Computed values

With PBEsol on HSE06 geometries, we obtain for a complex of a Mo substitutional on In and an In monovacancy in cubic indium sesquioxide (S = 1/2 center of charge +1 and roughly C1 symmetry, on one In site coordinated by 6 O at 2.18 Å on average and another by 6 O at 2.19 Å on average) (remark: this charge is never the stable one) a total spin population on the In atoms of -0.02 electrons, a total spin population on the Mo atoms of 0.00 electrons and a total spin population on the O atoms of 1.02 electrons.